First-principles data

Task: estimate the DD-PBE0 on HSE06 geometries result for a complex of a missing O atom and Ti replacing Hf (VO–TiHf) in hafnon (HfSiO4) (charge -2, spin 1, about Cs symmetry, nucleus: Ti with 6 O at 2.21 to 2.55 Å, part of the defect and with the most spin) (remark: not checked against measurements).
Answer: CQ(⁴⁷Ti) -19.1 MHz